Formula  Space group  System  Theory  Remark  Result
gas-phase reaction SbH2(iBu) → SbH + isobutane  -  -  ωB97M(2)//PBE0-D3(BJ)  not checked against measurements; the products need a change of spin  single-step barrier height in enthalpy at 298 K 178.4 kJ/mol
O2 adsorbed on amorphous SiO2 with 2.1 OSiMe3 and 2.1 OH per nm²  -  coverage 0.69 per nm², reacted: CH3O2 (with CH3 from the surface, on Si)  RPBE-D3//r2SCAN+rVV10  not checked against measurements; one small patch, and a learned potential made the glass; the surface is metastable, as it has a lower form; other products may be lower  reactive adsorption energy relative to the gas-phase molecule (negative = exothermic) -1.48 eV
interstitial H in amorphous InGaZnO4 (cooled at 270 K/ps)  -  168-atom sample no. 3  HSE06 (relaxed in HSE06) + transition-state theory with r2SCAN prefactors  a learned potential made the glass; the activation energy is too high, to judge by measurements  Ea of defect diffusion in charge state +1, 100–400 °C 1.58 eV; lg(D0 / cm² s⁻¹), charge state +1, Arrhenius fit over 100–400 °C -1.1
MgAu2Ga  P63/mmc  -  RPBE + Boltzmann transport  the same calculation in r2SCAN missed its lab check  a-axis electron mean free path at 295 K, ρλ/ρph 13.6 nm; λc at 295 K, electron mean free path from (ρλ)_c/ρph,c 10.6 nm; current-weighted electron mean free path along the a axis at 295 K 14.3 nm; current-weighted electron mean free path along the c axis at 295 K 11.6 nm
amorphous Si44O66 (SiOₓ, x = 1.5)  -  reaction Si-Si + NH3 → Si-NH2 + H-Si of one molecule with one Si-Si bond, for cleavage of one 2.42 Å bond chosen for its low TS energy, with attack on Si bound to 2 O and 2 Si, the leaving-group Si joined to 2 O and 2 Si at 102°, 111° and 117° to the cleaved bond  r2SCAN on r2SCAN+rVV10 geometries  barely checked against measurements; the glass is a bond-switching model; probably about 0.2 eV too low, to judge by coupled cluster on molecules  E(TS) − E(free molecule) − E(empty glass) 1.19 eV; E_act with respect to the molecule's most favorable state next to the bond 1.21 eV
Ni adatom defect in free-standing monolayer h-BN  -  -  r2SCAN+rVV10  not checked against measurements  binding energy of the free neutral atom to the sheet (positive if bound) 0.66 eV
Al7InN8  Cm, monoclinic  point defect Zr_In, alloy with an ordered atomic arrangement  hybrid DFT (HSE06)  a lower state may be missing; a further charge may be stable; this method missed its lab check  maximum stable charge state, q_max 1 e; minimum stable charge state 0.00 e
amorphous HfO2 surface with OH at an areal density of 6.7 nm⁻²  -  F atom (bonded to Hf of the surface) of reacted ClF3 (split into ClF (with no bond to the surface) and 2 × F (on Hf)), at a coverage of 0.84/nm²  PBEsol ΔSCF on r2SCAN+rVV10 geometries  not checked against measurements; one small patch, and a learned potential made the glass; other products may be lower  shift in fluorine 1s binding energy from the average for nonequivalent fluorine atoms bonded to chlorine in ClF3 vapor -4.87 eV
(OH + H)/Si(100)-(2×1) with one pair on every dimer and all pairs oriented alike along the row  -  band of the C-H stretch of CH2 bonded to C and N (the lower in wavenumber of 2 such; one mode per cell) at the reacting site after the step O-H* + Hf(NEtMe)4 → O-Hf(NEtMe)3* + HNEtMe, cell area 1.2 nm²  r2SCAN+rVV10  not checked against measurements; this method's intensities are noisy on Si and Ge, and weak ones by twofold or more; the product may have lower forms  infrared intensity I⊥ (per cell, field perpendicular to the surface plane) 5.4 km/mol
O at an interstitial site in amorphous In-Ga-Zn oxide (In:Ga:Zn = 3:2:1 at. ratio)  -  at a site where it rests at charge 0 as a peroxide ion, with O bonded to In at 2.15 Å, Zn at 2.17 Å, In at 2.55 Å, and O bonded to Ga at 1.88 Å, Zn at 2.19 Å, Fermi level at the conduction band minimum, against ½O2  DD-PBE0  a learned potential made the glass; not checked against measurements, and a related check on crystals missed; one site in one model  formation energy at charge 0 0.80 eV; formation energy at charge -2 -1.56 eV
reaction Ni(iPr-amd)2* → Ni(CH3CH(CH3)NC(CH3)NC(CH3)CH3)(iPr-amd)* + H* on Al/Ni-terminated NiAl(110) precovered with 2.4 CH3 per nm²  -  1.64 nm² cell, iPr-amd: N,N'-diisopropylacetamidinate  rev-vdW-DF2  the surface itself rearranges  C–H distance in the transition state, breaking bond 1.50 angstrom; absolute value of the transition-state imaginary frequency, frozen slab 545 cm-1; net Bader charge of the adsorbate at the transition state -1.05 e
hcp Ru(0001) roughened by 0.75 monolayer of its own atoms on random lattice sites  -  mean of 2 samples, 101 Å² surface cell  r2SCAN + Boltzmann transport  this method missed its lab check  diffusivity of surface scattering, 1 - p (0 if perfectly specular) 0.736; (ρ_film − ρ0)·t/2 for a thick film with two identical surfaces 5.27 μΩ cm nm